First-principles data

gas-phase dissociation HiPr-amd⁺ → (CH3)2CHNHC(CH3)NC(CH3)2⁺ + H, parent molecule: N,N'-diisopropylacetamidine by ωB97M-V//ωB97X-D3(BJ) (remark: not checked against measurements) → reaction energy for dissociation at 0 K 0.83 eV